Computed values

AgCa₆Pt in Amm2, +0.75% uniaxial strain along [010]
functional: r²SCAN+SOC
calculated E_gap: 0.00 eV

Ag₃CaMg₂ in P4/mmm
functional: DFT-HSE06
volume per atom: 20.9 Å³/atom

CaO₂ in C2/c
functional: AFQMC
cohesive energy of the solid: 4.591 eV atom⁻¹

CLu₄NO₂ in I4/mmm
functional: r²SCAN+rVV10
calculated E_gap: 0.00 eV

AlCaPt in P4/nmm
functional: r²SCAN+SOC
formation enthalpy: -1.01 eV atom⁻¹

Ni2In-type CoGeMn, +1.6% biaxial strain in the (10-10) plane
functional: DFT-PBEsol
volume per atom: 11.9 Å³/atom

La2BiO2 in I4/mmm, +1.6% biaxial strain in the (001) plane
functional: SevenNet-l3i5 (machine-learned potential)
E_strained − E_unstrained: 3.864 meV atom⁻¹
direction-averaged in-plane stress σ_ip (positive for tension): 1.622 GPa

AuTa₂Zr₂ in I4/mmm
functional: DFT-r2SCAN
formation enthalpy: -0.23 eV atom⁻¹

ScYO4 in Cm
functional: DFT-HSE06
calculated E_gap: 5.45 eV

Ba₂BiLaO₆ in C2/m
functional: DFT-PBEsol
lowest optical-branch frequency at the BZ center (negative for an imaginary mode): 58.82 cm⁻¹

KSr₃Zn₂ in P4mm
functional: SCAN
N(E) within ~0.2 eV of E_F: 0.860 states/eV per atom

Hg₄Se₂Te₅Zn₃ in R3m, +2.4% biaxial strain in the (11-20) plane
functional: DFT-PBEsol
E_strained − E_unstrained: 8.102 meV atom⁻¹
direction-averaged in-plane stress σ_ip (positive for tension): 1.823 GPa

Ag₂I₄Pb in C2/m
functional: DFT-PBEsol
calculated minimum direct energy gap: 2.109 eV

L12 Rh₃Ti, +1.5% uniaxial strain along [111]
functional: BLYP
calculated E_gap: 0.00 eV
observed: unstrained Rh3Ti (Pm-3m): band gap 0 eV (a metal, no gap)

ordered CuBr₁.₅Cl₀.₅ in Pm
functional: r²SCAN+D3(BJ)
remark: doubtful
Hill-averaged shear modulus G_H: 11.22 GPa
Hill Young's modulus E_H: 28.30 GPa
Poisson's ratio (Hill): 0.261
polycrystalline longitudinal elastic wave velocity v_l: 2.757 km s⁻¹
shear sound speed (polycrystalline): 1.567 km s⁻¹
Debye temperature from elastic constants: 178.9 K

InHfSb in P4/nmm
functional: DFT (LDA)
remark: doubtful: it includes the strain energy of another functional's geometry
formation enthalpy: -0.26 eV atom⁻¹

Mg5Li in P-62m
functional: DFT-r2SCAN
volume per atom: 22.0 Å³/atom

Al₂RhRu₃Ti₂ in P4/mmm
functional: PET-OMAD-S (machine-learned potential)
compression modulus: 201 GPa

MnRh2Al in Fm-3m
functional: optB88-vdW
N(E) within ~0.2 eV of E_F: 0.634 states/eV per atom
mean Fermi velocity ⟨v_F⟩: 2.166 10⁵ m/s
spin polarization near the Fermi level: 80.13 %
highest spin moment of any atom: 3.368 μB

Mg2Sc2MoWO8 in C2/m, +1.5% uniaxial strain along [010]
functional: optB86b-vdW
remark: not the ground state; doubtful: the gap is so narrow that the bands may be crossed or inverted
calculated minimum direct energy gap: 0.168 eV

Hg₂PbTe₄Zn in P4̄m2
functional: DFT-HSE06
volume per atom: 36.5 Å³/atom

Cd₃S₄SeZn₂ in R3m, -1.5% uniaxial strain along [11-20], other dimensions held
functional: DFT-PBEsol
E_strained − E_unstrained: 1.531 meV atom⁻¹
σ (uniaxial, tension positive): -1.429 GPa

HgLaSiZn₂ in I4mm
functional: BLYP
N(E) within ~0.2 eV of E_F: 0.308 states/eV per atom

Ag₂Au₂Ba₂GeSn₃ in C2
functional: DFT-r2SCAN
formation enthalpy: -0.51 eV atom⁻¹